Simulation summary

Formula, Space group, Functional, Result, lab value
ZnCu₂SiTe₂Se₂, "C2, monoclinic", r²SCAN+rVV10, formation energy -0.33 eV/atom, -
AgCuFeO4, C2/m, r²SCAN+U, shear modulus 24 GPa; Young's modulus 67 GPa, -
RhLi₂Ge, "F-43m, cubic", r2SCAN meta-GGA, magnetic moment 0.00 μB/atom, -
β-As2Te3, R-3m, vdW-DF-cx, formation energy -0.01 eV/atom, As2Te3 (C2/m): formation enthalpy -38 kJ/mol